DFT results

[r2SCAN] AgBa2O8P2 [C2/m]: max. phonon frequency = 1135 1/cm, frequency of the uppermost LO branch as q → 0 = 1125 1/cm, mean vibrational frequency = 416 1/cm, Debye temperature ΘD based on the mean phonon frequency ⟨ω⟩ = 797 K, widest phononic band gap = 297 1/cm, zero-point energy = 77.3 meV per atom
[r2SCAN] AgAsMgO4 [I-4]: max. phonon frequency = 892 1/cm, frequency of the uppermost LO branch as q → 0 = 892 1/cm, mean vibrational frequency = 367 1/cm, Debye temperature ΘD based on the mean phonon frequency ⟨ω⟩ = 703 K, widest phononic band gap = 265 1/cm, zero-point energy = 68.2 meV per atom
[r2SCAN+rVV10] ordered MoTe0.5Se1.5 [P3m1]: max. phonon frequency = 349 1/cm, frequency of the uppermost LO branch as q → 0 = 349 1/cm, mean vibrational frequency = 191 1/cm, Debye temperature ΘD based on the mean phonon frequency ⟨ω⟩ = 367 K, widest phononic band gap = 15 1/cm, zero-point energy = 35.6 meV per atom
[r2SCAN] K2O8PdS2 [P-1]: max. phonon frequency = 1275 1/cm, frequency of the uppermost LO branch as q → 0 = 1273 1/cm, mean vibrational frequency = 448 1/cm, Debye temperature ΘD based on the mean phonon frequency ⟨ω⟩ = 860 K, widest phononic band gap = 231 1/cm, zero-point energy = 83.3 meV per atom
[r2SCAN] ScAl7N8 [Cm]: max. phonon frequency = 894 1/cm, frequency of the uppermost LO branch as q → 0 = 894 1/cm, mean vibrational frequency = 507 1/cm, Debye temperature ΘD based on the mean phonon frequency ⟨ω⟩ = 973 K, widest phononic band gap = 15 1/cm, zero-point energy = 94.3 meV per atom
[r2SCAN] C15b MgNi4Y: max. phonon frequency = 298 1/cm, mean vibrational frequency = 188 1/cm, Debye temperature ΘD based on the mean phonon frequency ⟨ω⟩ = 360 K, widest phononic band gap = 14 1/cm, zero-point energy = 34.9 meV per atom, gravimetric heat capacity at constant volume (298 K) = 0.400 J/g·K
[r2SCAN] BCuSe2 [Pna2_1]: max. phonon frequency = 632 1/cm, frequency of the uppermost LO branch as q → 0 = 629 1/cm, mean vibrational frequency = 260 1/cm, Debye temperature ΘD based on the mean phonon frequency ⟨ω⟩ = 499 K, widest phononic band gap = 216 1/cm, zero-point energy = 48.3 meV per atom
[r2SCAN+rVV10] HgO (mercury monoxide) [P3_221]: max. phonon frequency = 641 1/cm, frequency of the uppermost LO branch as q → 0 = 641 1/cm, mean vibrational frequency = 235 1/cm, Debye temperature ΘD based on the mean phonon frequency ⟨ω⟩ = 452 K, widest phononic band gap = 164 1/cm, zero-point energy = 43.8 meV per atom
[r2SCAN] Au3P11 [Cm]: max. phonon frequency = 481 1/cm, mean vibrational frequency = 256 1/cm, Debye temperature ΘD based on the mean phonon frequency ⟨ω⟩ = 491 K, widest phononic band gap = 7 1/cm, zero-point energy = 47.6 meV per atom, gravimetric heat capacity at constant volume (298 K) = 0.321 J/g·K
[r2SCAN] In3NO3 [R-3m]: max. phonon frequency = 708 1/cm, frequency of the uppermost LO branch as q → 0 = 708 1/cm, mean vibrational frequency = 322 1/cm, Debye temperature ΘD based on the mean phonon frequency ⟨ω⟩ = 617 K, widest phononic band gap = 77 1/cm, zero-point energy = 59.8 meV per atom
[r2SCAN] F6Li2Pd [P4_2/mnm]: max. phonon frequency = 654 1/cm, frequency of the uppermost LO branch as q → 0 = 654 1/cm, mean vibrational frequency = 322 1/cm, Debye temperature ΘD based on the mean phonon frequency ⟨ω⟩ = 619 K, widest phononic band gap = 45 1/cm, zero-point energy = 60.0 meV per atom
[r2SCAN] GaF3 (gallium(III) fluoride) [R-3c]: max. phonon frequency = 666 1/cm, frequency of the uppermost LO branch as q → 0 = 666 1/cm, mean vibrational frequency = 316 1/cm, Debye temperature ΘD based on the mean phonon frequency ⟨ω⟩ = 606 K, widest phononic band gap = 16 1/cm, zero-point energy = 58.7 meV per atom
[r2SCAN] BiLaO2Se [P2_1/m]: max. phonon frequency = 513 1/cm, frequency of the uppermost LO branch as q → 0 = 510 1/cm, mean vibrational frequency = 210 1/cm, Debye temperature ΘD based on the mean phonon frequency ⟨ω⟩ = 402 K, widest phononic band gap = 46 1/cm, zero-point energy = 39.0 meV per atom
[r2SCAN+rVV10] GeI3Tl [Pnma]: max. phonon frequency = 171 1/cm, frequency of the uppermost LO branch as q → 0 = 171 1/cm, mean vibrational frequency = 68 1/cm, Debye temperature ΘD based on the mean phonon frequency ⟨ω⟩ = 130 K, widest phononic band gap = 0 1/cm, zero-point energy = 12.6 meV per atom
[r2SCAN+rVV10] Rb2WS4 [Pnma]: max. phonon frequency = 499 1/cm, frequency of the uppermost LO branch as q → 0 = 499 1/cm, mean vibrational frequency = 174 1/cm, Debye temperature ΘD based on the mean phonon frequency ⟨ω⟩ = 334 K, widest phononic band gap = 259 1/cm, zero-point energy = 32.4 meV per atom
[r2SCAN+U] B6CrO18Sr6Y [R-3]: max. phonon frequency = 1357 1/cm, frequency of the uppermost LO branch as q → 0 = 1344 1/cm, mean vibrational frequency = 476 1/cm, Debye temperature ΘD based on the mean phonon frequency ⟨ω⟩ = 914 K, widest phononic band gap = 251 1/cm, zero-point energy = 88.6 meV per atom